Calculated properties

Q: What does transition-state theory on rev-vdW-DF2//r2SCAN+rVV10 give for the reaction Hf(MeCp)2Me(OMe) → C14H19HfO* + H* (by C-H scission; Hf(MeCp)2Me(OMe) = methoxo(methyl)bis(methylcyclopentadienyl)hafnium) at a full inhibitor layer of (dimethylamino)trimethylsilane (bound by SiMe3(NMe2) → SiC5H14N* + ½ H2; 2.0 per nm²) on clean W(110) surface (1.48 nm² periodic slab, gas held at 10 Pa) (remark: not checked against measurements; from a constrained structure, not a true saddle; the inhibitors move aside, over an unknown barrier; the top may be a constrained point on the way into the layer; with estimated vibrations)?
A: The Arrhenius parameter Ea for the rate constant from the adsorbed state at 250 °C is 0.73 eV, the decadic logarithm of the rate coefficient in s⁻¹ for reaction out of the adsorbed state at 250 °C is 3.0, the log10 of the reverse rate constant in s⁻¹ at 250 °C is 4.9 and the lg of the reactive collision probability at the surface at 250 °C is -11.6.

Q: What does transition-state theory on r2SCAN+rVV10 give for the reaction [C4H7O]* + Mo(cht)(CO)3 → [C4H7O]Mo(cht)(CO)2* + CO (Mo(cht)(CO)3 = tricarbonyl(cycloheptatriene)molybdenum) at a full inhibitor layer of butanal (bound by butanal → C4H7O* + ½ H2; 5.9 per nm²), less one molecule per cell, on clean Mo(110) surface (1.54 nm² periodic slab, gas held at 10 Pa) (remark: not checked against measurements; a spectator ligand has slipped on or left its metal; an unconfirmed saddle; with estimated vibrations)?
A: The Arrhenius parameter Ea for the rate constant from the adsorbed state at 250 °C is 2.46 eV, the log10 of the first-order pre-exponential factor for reaction of the adsorbed species in s⁻¹ at 250 °C is 9.7, the decadic logarithm of the rate coefficient in s⁻¹ for reaction out of the adsorbed state at 250 °C is -14.0, the log10 of the reverse rate constant in s⁻¹ at 250 °C is -0.2 and the lg of the reactive collision probability at the surface at 250 °C is -26.7.

Q: What does transition-state theory on optB88-vdW//r2SCAN+rVV10 give for the reaction Ru(EtCp)2 → C14H17Ru* + H* (by C-H scission; Ru(EtCp)2 = bis(ethylcyclopentadienyl)ruthenium) at a full inhibitor layer of methoxytrimethylsilane (bound by SiMe3(OMe) → SiC4H11O* + ½ H2; 2.5 per nm²) on bare Ru(0001) (1.57 nm² cell, gas at 10 Pa) (remark: not checked against measurements; an unconfirmed saddle; with estimated vibrations)?
A: The Arrhenius parameter Ea for the rate constant from the adsorbed state at 250 °C is 1.17 eV, the decadic logarithm of the rate coefficient in s⁻¹ for reaction out of the adsorbed state at 250 °C is 1.5, the log10 of the reverse rate constant in s⁻¹ at 250 °C is 4.4 and the lg of the reactive collision probability at the surface at 250 °C is -9.6.

Q: What does transition-state theory on rev-vdW-DF2//r2SCAN+rVV10 give for the reaction RuO4 → RuO3* + O* at a full inhibitor layer of ethanethiol (bound by EtSH → C2H5S* + ½ H2; 5.0 per nm²), less one molecule per cell, on clean TiN (100) facet (1.78 nm² periodic slab, gas held at 10 Pa) (remark: not checked against measurements; its electronic state is in doubt; other bonds change too; the inhibitors move aside, over an unknown barrier; with estimated vibrations)?
A: The Arrhenius parameter Ea for the rate constant from the adsorbed state at 250 °C is 1.29 eV, the decadic logarithm of the rate coefficient in s⁻¹ for reaction out of the adsorbed state at 250 °C is 0.7, the log10 of the reverse rate constant in s⁻¹ at 250 °C is 10.0 and the log10 of the gross forward rate per site in s⁻¹ at 250 °C, not corrected for the reverse reaction is 0.7.